DFT results

Crystal, Space group, Case, Method, Remark, Surface energy [J/m2]
(101) Y2CO surface, "I41/amd, No. 141", -, r²SCAN, -, 1.32
Ti4SnC3, P63/mmc, (0001) surface, r²SCAN, -, 1.98
(0001) Li2AgIn4Rh5F30 surface, "P-3, No. 147", another cut of the same face, r²SCAN, may be polar, 1.02
(310) Os4HgSb12 surface, "Im-3, No. 204", -, r²SCAN, -, 0.82
(011) CdZnPBr surface, "Pna21, No. 33", -, r2SCAN+rVV10, -, 0.43
(131) Ta3NbNi2 surface, "Cmmm, No. 65", nonmagnetic calculation, r²SCAN, -, 2.70
(001) Pb8RhTi15O39F surface, "Cm, No. 8", -, r²SCAN, -, 0.81
Cd9In14GeS32, C2/m, (110) surface, r²SCAN, -, 0.41
(110) MgIn2SnAs4 surface, "I-42m, No. 121", -, r2SCAN+rVV10, -, 0.74
(100) ThP2O7 surface, "P212121, No. 19", -, r²SCAN, -, 0.76
(211) ReSeS surface, "F-43m, No. 216", -, r2SCAN+rVV10, may be polar, 1.26
(011) Ca5CdWO6F6 surface, "P1, No. 1", -, r²SCAN, -, 0.79
(30-31) LaCo2Al9 surface, "P6/mmm, No. 191", nonmagnetic calculation, PBEsol, -, 1.45
(201) Ba16GdSc14AlO40 surface, "Pm, No. 6", -, r²SCAN, -, 0.81
(110) MgIn2SiP4 surface, "Pc, No. 7", -, r2SCAN+rVV10, -, 0.81
(120) FeSb8(BF4)7F36 surface, "Pm, No. 6", -, r2SCAN+rVV10, -, 0.14
(01-1) Be2Sn3Se3S3Cl4 surface, "P-1, No. 2", -, r²SCAN, -, 0.18
(10-1) monoclinic CuO surface, "C2/c, No. 15", -, r2SCAN+U+rVV10, -, 1.23
(011) YAg4SnSb2Te8 surface, "C2/m, No. 12", -, r²SCAN, -, 0.28
CsLaIr4Ge2Si2, P4/mmm, (001) surface, r²SCAN, -, 0.33
(114) Pt4Si surface, "I41/amd, No. 141", -, r²SCAN, -, 1.72
(110) WAlSi surface, "Fdd2, No. 43", -, r²SCAN, -, 2.27
(0001) K4Bi3SbO12 surface, "R3, No. 146", -, r²SCAN, may be polar, 0.88
Zr3Al8C8S2, P-3m1, (0001) surface, r²SCAN, -, 0.03
(0001) K2La2Se3 surface, "R-3m, No. 166", -, r2SCAN+rVV10, -, 0.21
PaO(BO3), "C2/m, No. 12", (100) facet, r2SCAN+rVV10, -, 0.35
Fe3GaGe2, P6/mmm, (10-10) surface, r²SCAN, -, 1.63
Na2GaAlTe4, I-42m, (110) surface, r2SCAN+rVV10, may be polar, 0.73
(20-1) CrTa12O33 surface, "C2, No. 5", nonmagnetic calculation, r²SCAN, may be polar, 1.16
(111) Ba6Cu4Sc3InO10S4 surface, "Amm2, No. 38", -, r²SCAN, -, 0.82
(10-13) ZnRe3N6 surface, "P63/mcm, No. 193", -, r²SCAN, -, 1.32
(110) LiCuZnSiS4 surface, "Pc, No. 7", -, r²SCAN, -, 0.39